DFT results

r2SCAN+rVV10 predicts that Tl3TaS4 (space group I-43m) has a compression modulus of 28 GPa.

r2SCAN+rVV10 predicts that MgTiSb₂O₆ (space group No. 146) has a total magnetic moment per atom of 0.00 μB/atom.

DFT-r2SCAN gives filled skutterudite ThFe₄P₁₂ (species: P) an energy required to release solid P of 0.43 eV atom⁻¹ and a first-step mass loss due to P release of 25.0 %.

DFT-PBE predicts that potassium phosphinate (space group No. 15) has a formation energy from the elements of -1.33 eV atom⁻¹.

DFT-r2SCAN gives the Zr-Ti-Hg-Zn compound ZrTiHgZn (space group No. 216) a formation energy from the elements of -0.14 eV atom⁻¹.

Experimentally, BaMg2Sb2 (P-3m1) has a density of 4.47 g/cm³ (Al2CaSi2 type, X-ray density). DFT-PBE gives the barium magnesium antimonide BaMg₂Sb₂ (space group No. 164) a calculated density of 4.34 g cm⁻³ and a cohesive energy per atom of 2.84 eV atom⁻¹.

DFT-PBE predicts that the Mg-Zr-Co compound MgZrCo₄ (space group No. 216) has a total magnetic moment per atom of 0.60 μB/atom.

DFT-r2SCAN gives Zr3CoZn2 (space group P4/mmm) (no spin) an atomic volume of 17.5 Å³ per atom.

DFT-PBE predicts that the Pa-Ti compound Pa₂Ti (space group No. 166) has a theoretical bandgap of 0.00 eV.

Experiment gives MnCl2 (R-3m) a density of 2.98 g/cm³ (scacchite, specific gravity) and a cohesive energy of 3.5 eV per atom (heats of formation). r2SCAN+rVV10 gives CdCl2-type manganese dichloride a calculated density of 3.10 g cm⁻³, an E_compound − E_competing phases of -411 meV/atom and a cohesive energy per atom of 3.70 eV atom⁻¹.

DFT-r2SCAN predicts that Rb2LiUH6 (space group Fm-3m) has a total magnetic moment per atom of 0.00 μB/atom.

r2SCAN+U predicts that bismuth nickel manganese oxide (space group No. 148) has a calculated density of 8.83 g cm⁻³ and an E_compound − E_competing phases of 46 meV/atom.

DFT-r2SCAN gives W2OsB2 (space group Cmmm) (no spin) a formation energy from the elements of -0.19 eV atom⁻¹.

In experiments on MnS (F-43m), the density is 3.27 g/cm³ (β, red, cubic). In experiments on MnS (Fm-3m), the cohesive energy is 773 kJ/mol (heats of formation). DFT-r2SCAN predicts that zinc blende manganese monosulfide has a calculated density of 3.40 g cm⁻³ and a cohesive energy per atom of 4.21 eV atom⁻¹.

r2SCAN with spin-orbit coupling gives the K-Ca-Bi compound KCaBi (space group No. 62) a bandgap computed using r2SCAN with SOC of 1.22 eV.

DFT-r2SCAN gives monoclinic terbium oxide hydroxide an atomic volume of 11.2 Å³ per atom.